DFT results

WOF<sub>3</sub> (P2<sub>1</sub>2<sub>1</sub>2<sub>1</sub>), (101) slab, F-terminated, with a half-occupied layer of F, F, F and W beneath, from the bulk band edges by r²SCAN+U -> electron affinity 6.8 eV
EuBi2O4Br (P4/mmm), (001) surface, ending in half a plane of Br over Bi, from the bulk band edges by DFT-HSE06 -> electron affinity 5.2 eV
PdMgF<sub>6</sub> (R-3), (0001) slab, terminated by a half-occupied layer of Mg, with 3 F beneath, from the bulk band edges by DFT-r2SCAN -> electron affinity 8.1 eV
HfS<sub>3</sub> (P2<sub>1</sub>/m), (10-1) slab, terminated by a half-occupied layer of S, with Hf, a half-occupied layer of S and S beneath, from the bulk band edges by DFT-HSE06 -> electron affinity 4.3 eV
AlSr<sub>3</sub>HO<sub>4</sub> (I4/mcm), (112) slab, terminated by a half-occupied layer of Sr<sub>4</sub>O<sub>2</sub>, with 2 O beneath, from the bulk band edges by DFT-HSE06 -> electron affinity -2.4 eV
Zn<sub>3</sub>HgTe<sub>4</sub> (Pmn2<sub>1</sub>), (110) slab, ZnTe-terminated, with Te beneath, from the bulk band edges by DFT-HSE06 -> electron affinity 3.8 eV
YSc<sub>3</sub>B<sub>4</sub>O<sub>12</sub> (R32), (11-23) slab, O-terminated, with a half-occupied layer of B, Y, O (out of 3 O), O, O, a half-occupied layer of Sc, B, O, 2 O, a half-occupied layer of O and Sc beneath, from the bulk band edges by DFT-r2SCAN -> electron affinity 2.0 eV
V<sub>3</sub>SrO<sub>7</sub> (Pmmn), (001) slab, Sr-terminated, with 2 O, O and 2 V beneath, from the bulk band edges by r²SCAN+U -> electron affinity 1.0 eV
V<sub>3</sub>AgO<sub>8</sub> (P2<sub>1</sub>/m), (100) slab, O-terminated, with V beneath, from the bulk band edges by DFT-r2SCAN -> electron affinity 5.6 eV
Sn<sub>2</sub>MnSr<sub>3</sub>O<sub>9</sub> (P-3m1), (10-10) slab, terminated by a half-occupied layer of O, with SrSnO, 2 O and SrSnO beneath, from the bulk band edges by r²SCAN+U -> electron affinity 5.4 eV
CoCa<sub>2</sub>TeO<sub>6</sub> (P2<sub>1</sub>/c), (010) slab, O-terminated, with O beneath, from the bulk band edges by DFT-HSE06 -> electron affinity 3.7 eV
C12H12CdI2N6 (P-1), (11-1) surface, ending in 2 H over 2 H and C2I, from the bulk band edges by DFT-HSE06 -> electron affinity 3.9 eV
Sc<sub>7</sub>CoI<sub>12</sub> (R-3), (10-10) slab, I-terminated, with I, I (out of ScI), Sc (out of ScI), I, Sc, I, I, Sc and CoSc beneath, from the bulk band edges by r²SCAN+rVV10 -> electron affinity 4.2 eV
Ga<sub>2</sub>Ag<sub>2</sub>Te<sub>3</sub>S (C2), (11-1) slab, Ag-terminated, with Te beneath, from the bulk band edges by DFT-HSE06 -> electron affinity 4.1 eV
C<sub>5</sub>H<sub>10</sub>ErNO<sub>8</sub> (P2<sub>1</sub>), (001) slab, terminated by HO (out of CHO), with H, C (out of CHO) and H beneath, from the bulk band edges by r²SCAN+rVV10 (remark: 4f levels left out) -> electron affinity 1.9 eV
NbCu<sub>3</sub>Te<sub>3</sub>Se (R3m), (10-11) slab, terminated by a half-occupied layer of Cu, with Te beneath, from the bulk band edges by DFT-HSE06 -> electron affinity 3.3 eV
Ir<sub>2</sub>CaP<sub>2</sub> (P3<sub>2</sub>21), (10-10) slab, terminated by a half-occupied layer of P, with P and Ir beneath, from the bulk band edges by DFT-r2SCAN -> electron affinity 4.5 eV
Sn<sub>2</sub>MgF<sub>6</sub> (P2<sub>1</sub>/c), (001) slab, Sn-terminated, with F beneath, from the bulk band edges by DFT-HSE06 -> electron affinity 1.9 eV
H-type La<sub>2</sub>Si<sub>2</sub>O<sub>7</sub>, (100) slab, O-terminated, with Si, O, LaO, La, 6 O, LaSi, 2 Si and O beneath, from the bulk band edges by DFT-r2SCAN -> electron affinity 2.0 eV
SnZn<sub>2</sub>SiAs<sub>4</sub> (I-4), (101) slab, terminated by a half-occupied layer of Zn, with As beneath, from the bulk band edges by DFT-HSE06 -> electron affinity 3.9 eV
Hf2ON2 (I4/mmm), (101) surface, ending in N over Hf, from the bulk band edges by DFT-r2SCAN -> electron affinity 2.9 eV
Mn<sub>4</sub>NiO<sub>8</sub> (C2/m), (100) slab, O-terminated, with NiMn<sub>2</sub>O<sub>2</sub> beneath, from the bulk band edges by DFT-HSE06 -> electron affinity 3.8 eV
M'-type TaTmO<sub>4</sub>, (010) slab, terminated by 2 O, with Tm beneath, from the bulk band edges by DFT-r2SCAN (remark: 4f levels left out) -> electron affinity 3.5 eV
Sn<sub>2</sub>CaBa<sub>3</sub> (Ibam), (010) slab, Ba-terminated, with Sn beneath, from the bulk band edges by DFT-HSE06 -> electron affinity 1.6 eV
KBi2CuS4 (Cmc21), (130) surface, ending in Cu over K, from the bulk band edges by DFT-HSE06 -> electron affinity 3.3 eV
Ir<sub>2</sub>CaBa<sub>7</sub>O<sub>12</sub> (R32), (01-12) slab, terminated by 2 Ba (out of Ba<sub>3</sub>Ca), with O beneath, from the bulk band edges by DFT-r2SCAN (remark: The ionisation energy lies outside the usual range, so it may be wrong) -> electron affinity 1.1 eV
WSc<sub>3</sub>O<sub>7</sub> (C222<sub>1</sub>), (001) slab, terminated by a half-occupied layer of Sc<sub>2</sub>O<sub>3</sub>, with 2 O beneath, from the bulk band edges by r²SCAN+U -> electron affinity 3.0 eV
LuRbS<sub>2</sub> (R-3m), (10-11) slab, terminated by a half-occupied layer of Rb, with S beneath, from the bulk band edges by r²SCAN+rVV10 -> electron affinity 1.8 eV
ZnMgSe<sub>2</sub> (P-4m2), (001) slab, terminated by a half-occupied layer of Zn, with Se beneath, from the bulk band edges by r²SCAN+rVV10 -> electron affinity 3.7 eV
SrAl2S4 (Fddd), (001) surface, ending in half a plane of Sr over S, from the bulk band edges by DFT-r2SCAN -> electron affinity 0.6 eV
K6Pb2O5 (P-1), (203) surface, ending in Pb (out of PbO) over half a plane of K12Pb2O8, O (out of PbO) and PbO, from the bulk band edges by DFT-HSE06 -> electron affinity 0.7 eV
PdP<sub>2</sub>O<sub>6</sub> (Pmna), (210) slab, terminated by a half-occupied layer of O, with PO beneath, from the bulk band edges by DFT-r2SCAN -> electron affinity 5.9 eV